Computed values

| Formula | System | Functional | Remark | Result |
|---|---|---|---|---|
| Si-O bond-breaking step in the hydrolysis of Ti silicate by liquid water (cluster model Si(OH)3-OTi(OH)3) | model with 3 extra explicit waters, reacting associatively in pure water | ωB97M-V/SMD//B3LYP-D4 | this method missed its lab check; the metal has fewer neighbors than in many solids, so may react far more easily than its film; the metal may hold too few waters; forms with a further bridge, which can be much lower, were left out | maximum Gibbs energy rise from the reactants or any minimum to a later transition state at 25 °C 67.7 kJ/mol; log10 of the Eyring rate constant per bond (s⁻¹) in pure water at 25 °C 0.9 |
| Si–C bond hydrolysis of the low-k SiCOH model cluster Si(CH3)2(OH)-CH3 in liquid water | 3 further explicit waters, in pure water, dissociative path | ωB97M-V/SMD//B3LYP-D4 | this method missed its lab check | maximum Gibbs energy rise from the reactants or any minimum to a later transition state at 25 °C 205.7 kJ/mol; log10 of the Eyring rate constant per bond (s⁻¹) in pure water at 25 °C -23.2 |
| aqueous SiCl2(OH)-Cl + H2O reaction (Si-Cl cleavage) | model with 3 extra explicit waters, reacting associatively in pure water | ωB97M-V/C-PCM//B3LYP-D4 | this method missed its lab check | maximum Gibbs energy rise from the reactants or any minimum to a later transition state at 25 °C 35.6 kJ/mol; log10 of the Eyring rate constant per bond (s⁻¹) in pure water at 25 °C 6.6 |
| the aqueous oxidation of the Ge-H bond of GeH(GeH3)2-H (a cluster model of germanium) by H2O2 with F⁻ | 3 further explicit waters, etchant at 1 mol/L, its parts already together, one-step oxidation | PBE0-D3(BJ)/SMD//B3LYP-D4 | this method missed its lab check; B3LYP-D4 and ωB97M-V disagree, so the saddle may be misplaced; ωB97M-V's barriers for Ge and SiGe are far above those from measured etch rates | maximum Gibbs energy rise from the reactants or any minimum to a later transition state at 25 °C 128.9 kJ/mol; base-10 logarithm of the per-bond Eyring rate in s⁻¹ at 25 °C and a pre-associated etchant concentration of 1 mol L⁻¹ -9.8 |
| H3PO4-assisted hydrolysis of the Si–O bond in Si(CH3)2(OH)-OSiH3 (a low-k organosilicate cluster model) in aqueous solution | 1 M etchant, 3 more waters treated explicitly, associative channel | PBE0-D3(BJ)/SMD//B3LYP-D4 | this method missed its lab check | maximum Gibbs energy rise from the reactants or any minimum to a later transition state at 25 °C 98.8 kJ/mol; log₁₀(k_TST/s⁻¹) per bond (25 °C, [etchant] = 1 M) -4.5 |
| aqueous oxidation of the Si-C bond of Si(OH)3-CH2SiH3 (a cluster model of SiC or SiCO) by H2SO5 | 3 extra explicit H2O, preassociated etchant at 1 mol/L, multistep oxidation | r²SCAN-D4/SMD//B3LYP-D4 | this method missed its lab check | maximum Gibbs energy rise from the reactants or any minimum to a later transition state at 25 °C 90.1 kJ/mol; base-10 logarithm of the per-bond Eyring rate in s⁻¹ at 25 °C and a pre-associated etchant concentration of 1 mol L⁻¹ -3.0 |
| NH3-assisted hydrolysis of the Si–O bond in Si(CH3)3-OSiH3 (a low-k organosilicate cluster model) in aqueous solution | 3 additional explicit waters, etchant concentration 1 mol/L, associative mechanism, alternative to the lowest-energy path located | r²SCAN-D4/SMD//B3LYP-D4 | this method missed its lab check | maximum Gibbs energy rise from the reactants or any minimum to a later transition state at 25 °C 91.6 kJ/mol |
| combined attack of HF and H3O⁺ in aqueous solution that cleaves the Si–N bond at a SiH-NH vertex of the Si4(NH)6 cage (silicon nitride cluster model, H on the other vertices) | with 3 extra water molecules treated explicitly, 1 mol L⁻¹ preassembled etchant, via an associative pathway | PBE0-D3(BJ)/SMD//B3LYP-D4 | this method missed its lab check; in ωB97M-V/SMD the path only runs downhill; ωB97M-V's Si-N barriers are far below those from measured etch rates | maximum Gibbs energy rise from the reactants or any minimum to a later transition state at 25 °C 1.2 kJ/mol; base-10 logarithm of the per-bond Eyring rate in s⁻¹ at 25 °C and a pre-associated etchant concentration of 1 mol L⁻¹ 12.6 |
| reaction of the WO3 model cluster WO2(OH)-OWO2OH with HF2⁻ and NH4⁺ in water that breaks the W–O bond | extra explicit H2O: 3, etchant: 1 mol/L, preassociated, pathway: metal binds incoming ligand first | LC-ωPBE-D3(BJ)/SMD//B3LYP-D4 | this method missed its lab check; the metal has fewer neighbors than in many solids, so may react far more easily than its film; the metal may hold too few waters; ωB97M-V's barriers on metals are below measured ones; forms with a further bridge, which can be much lower, were left out | maximum Gibbs energy rise from the reactants or any minimum to a later transition state at 25 °C 48.6 kJ/mol; base-10 logarithm of the per-bond Eyring rate in s⁻¹ at 25 °C and a pre-associated etchant concentration of 1 mol L⁻¹ 4.3 |
| silicon nitride wet-etch step in which aqueous HF with H3PO4 breaks the Si-N bond of the model cluster Si(NHSiH3)2F-NHSiH3 | with 3 extra water molecules treated explicitly, 1 mol L⁻¹ preassembled etchant, via an associative pathway | ωB97M-V/C-PCM//B3LYP-D4 | this method missed its lab check; ωB97M-V's Si-N barriers are far below those from measured etch rates | activation free energy at 25 °C (largest rise from the reactants or any earlier minimum, on or off the pathway) 60.7 kJ/mol; base-10 logarithm of the per-bond Eyring rate in s⁻¹ at 25 °C and a pre-associated etchant concentration of 1 mol L⁻¹ 2.2 |
| aqueous cleavage of the Si-O bond of Si(OH)3-OB(OH)3⁻ (a cluster model of borosilicate glass) by water | model with 3 extra explicit waters, reacting associatively in pure water | LC-ωPBE-D3(BJ)/SMD//B3LYP-D4 | this method missed its lab check | maximum Gibbs energy rise from the reactants or any minimum to a later transition state at 25 °C 101.4 kJ/mol; log10 of the Eyring rate constant per bond (s⁻¹) in pure water at 25 °C -5.0 |
| Si–C bond cleavage by aqueous F⁻ in the low-k organosilicate cluster model Si(OSiH3)2(OH)-CH3 | 1 M etchant, 3 more waters treated explicitly, associative channel | r²SCAN-D4/SMD//B3LYP-D4 | this method missed its lab check | maximum Gibbs energy rise from the reactants or any minimum to a later transition state at 25 °C 158.7 kJ/mol; log₁₀(k_TST/s⁻¹) per bond (25 °C, [etchant] = 1 M) -15.0 |
| F⁻-induced Si–N bond scission in Si(NHSiH3)F2-NHSiH3 (a cluster representing silicon nitride) in water | 1 M etchant, 3 more waters treated explicitly, associative channel | DLPNO-CCSD(T)/CBS//B3LYP-D4 plus ωB97M-V/SMD solvation | this method missed its lab check; ωB97M-V's Si-N barriers are far below those from measured etch rates | activation free energy at 25 °C (largest rise from the reactants or any earlier minimum, on or off the pathway) 69.9 kJ/mol; log₁₀(k_TST/s⁻¹) per bond (25 °C, [etchant] = 1 M) 0.6 |
| aqueous oxidation of the Si-Si bond of Si(SiH3)2(OH)-SiH3 (a cluster model of silicon) by H2O2 with F⁻ | 3 extra explicit H2O, preassociated etchant at 1 mol/L, multistep oxidation | r²SCAN-D4/SMD//B3LYP-D4 | this method missed its lab check | maximum Gibbs energy rise from the reactants or any minimum to a later transition state at 25 °C 51.9 kJ/mol; base-10 logarithm of the per-bond Eyring rate in s⁻¹ at 25 °C and a pre-associated etchant concentration of 1 mol L⁻¹ 3.7 |
| the aqueous cleavage of the Si-N bond of Si(NH2)3-NH2 (a cluster model of silicon nitride) by acid hydrolysis with H3O⁺ | 3 further explicit waters, etchant at 1 mol/L, an alternative to the lowest path found, associative path | r²SCAN-D4/SMD//B3LYP-D4 | this method missed its lab check; ωB97M-V's Si-N barriers are far below those from measured etch rates | maximum Gibbs energy rise from the reactants or any minimum to a later transition state at 25 °C 41.2 kJ/mol |
| the aqueous cleavage of the Si-O bond of Si(CH3)(OH)2-OSiH3 (a cluster model of a low-k organosilicate) by F⁻ | 3 further explicit waters, etchant at 1 mol/L, associative path | ωB97M-V/SMD//B3LYP-D4 | this method missed its lab check | maximum Gibbs energy rise from the reactants or any minimum to a later transition state at 25 °C 64.0 kJ/mol; log₁₀(k_TST/s⁻¹) per bond (25 °C, [etchant] = 1 M) 1.6; log k_2 (Eyring, per bond, k_2 in M⁻¹ s⁻¹, 25 °C, infinite dilution) 1.6 |
| wet-etch reaction in which aqueous OH⁻ breaks the Si-Si bond of silicon modeled as a SiH2(OH)-SiH3 cluster | 1 M etchant, 3 more waters treated explicitly, associative channel | DLPNO-CCSD(T)/CBS//B3LYP-D4 plus ωB97M-V/SMD solvation | this method missed its lab check | maximum Gibbs energy rise from the reactants or any minimum to a later transition state at 25 °C 58.5 kJ/mol; log₁₀(k_TST/s⁻¹) per bond (25 °C, [etchant] = 1 M) 2.5 |
| the aqueous cleavage of the Si-N bond of Si(NHSiH3)2(NH2)-NH2 (a cluster model of silicon nitride) by F⁻ | 3 further explicit waters, etchant at 1 mol/L, associative path | r²SCAN-D4/SMD//B3LYP-D4 | this method missed its lab check; ωB97M-V's Si-N barriers are far below those from measured etch rates | maximum Gibbs energy rise from the reactants or any minimum to a later transition state at 25 °C 51.2 kJ/mol; log₁₀(k_TST/s⁻¹) per bond (25 °C, [etchant] = 1 M) 3.8 |
| aqueous cleavage of the Si-O bond of Si(CH2SiH3)(OH)2-OSiH3 (a cluster model of a low-k film or a silane's monolayer) by HF with H3O⁺ | 3 extra explicit H2O, [preassociated etchant] = 1 M, associative alternative to the lowest-energy path found | PBE0-D3(BJ)/SMD//B3LYP-D4 | this method missed its lab check | maximum Gibbs energy rise from the reactants or any minimum to a later transition state at 25 °C 70.3 kJ/mol |
| F⁻-induced cleavage of the Ge–O bond in a GeF3-OSiH3 cluster representing the oxide of SiGe in water | 1 M etchant, 3 more waters treated explicitly, associative channel | ωB97M-V/C-PCM//B3LYP-D4 | this method missed its lab check | maximum Gibbs energy rise from the reactants or any minimum to a later transition state at 25 °C 47.8 kJ/mol; log₁₀(k_TST/s⁻¹) per bond (25 °C, [etchant] = 1 M) 4.4 |
| aqueous cleavage of the Al-O bond of [Al(OH)3-OSi(OH)3]⁻ (a cluster model of a silicate of Al) by HF with H3O⁺ | extra explicit H2O: 3, etchant: 1 mol/L, preassociated, pathway: metal binds incoming ligand first | r²SCAN-D4/SMD//B3LYP-D4 | this method missed its lab check; the metal has fewer neighbors than in many solids, so may react far more easily than its film; the metal may hold too few waters; ωB97M-V's barriers on metals are below measured ones; forms with a further bridge, which can be much lower, were left out | maximum Gibbs energy rise from the reactants or any minimum to a later transition state at 25 °C 41.2 kJ/mol; base-10 logarithm of the per-bond Eyring rate in s⁻¹ at 25 °C and a pre-associated etchant concentration of 1 mol L⁻¹ 5.6 |
| Si–N bond cleavage in Si(NH2)3-NH2 (a silicon nitride cluster model) by OH⁻ with N(CH3)4⁺ in aqueous solution | with 3 extra water molecules treated explicitly, 1 mol L⁻¹ preassembled etchant, via an associative pathway | LC-ωPBE-D3(BJ)/SMD//B3LYP-D4 | this method missed its lab check; ωB97M-V's Si-N barriers are far below those from measured etch rates | maximum Gibbs energy rise from the reactants or any minimum to a later transition state at 25 °C 71.3 kJ/mol; base-10 logarithm of the per-bond Eyring rate in s⁻¹ at 25 °C and a pre-associated etchant concentration of 1 mol L⁻¹ 0.3 |
| aqueous cleavage of the Si-N bond of Si(NH2)2(OH)-NHSiH3 (a cluster model of silicon nitride) by NH2OH (by its O) | 3 additional explicit waters, etchant concentration 1 mol/L, associative mechanism, alternative to the lowest-energy path located | LC-ωPBE-D3(BJ)/SMD//B3LYP-D4 | this method missed its lab check; ωB97M-V's Si-N barriers are far below those from measured etch rates | maximum Gibbs energy rise from the reactants or any minimum to a later transition state at 25 °C 65.2 kJ/mol |
| the aqueous cleavage of the Ge-H bond of GeH(GeH3)F-H (a cluster model of germanium) by OH⁻ | 3 further explicit waters, etchant at 1 mol/L, associative path | ωB97M-V/SMD//B3LYP-D4 | this method missed its lab check; rough, as its top isn't a saddle; ωB97M-V's barriers for Ge and SiGe are far above those from measured etch rates | maximum Gibbs energy rise from the reactants or any minimum to a later transition state at 25 °C 97.3 kJ/mol; log₁₀(k_TST/s⁻¹) per bond (25 °C, [etchant] = 1 M) -4.3; log k_2 (Eyring, per bond, k_2 in M⁻¹ s⁻¹, 25 °C, infinite dilution) -3.8 |